Calculated properties

[HSEsol] AgCuSr6 (P-31c, trigonal), Pt replacing Ag, on 1 of 4 sublattice sites: DOS near EF (about ±0.4 eV) = 0.727 states/eV per atom
[LDA] Fe3NiTi4 (Pmmm, orthorhombic), Zr replacing Ti (next to 8 Fe), on 1 of 16 sublattice sites: DOS near EF (about ±0.4 eV) = 0.849 states/eV per atom